First-principles data

Formula & Method & Remark & Segregation energy referenced to the solute's lowest-energy site in bulk Ag (negative values favor segregation) [eV] \\
\hline
chlorine grain-boundary diffusion along the CSL Σ5 (210)[001] symmetric tilt boundary in face-centred cubic silver & GGA-PBEsol & the same calculation in r2SCAN missed its lab check & -0.67 \\